{"formula": "boron nitride", "sg": "F-43m", "xc": "HSEsol", "net magnetic moment [μB per atom]": 0.00}
{"formula": "Al₂MgSiO₆", "sg": "P2/c", "xc": "r²SCAN", "net magnetic moment [μB per atom]": 0.00}
{"formula": "NiGe₃", "sg": "P-3m1", "xc": "r²SCAN", "net magnetic moment [μB per atom]": 0.00}
{"formula": "GaCl₂F", "sg": "C2/m", "xc": "r2SCAN+rVV10", "net magnetic moment [μB per atom]": 0.00}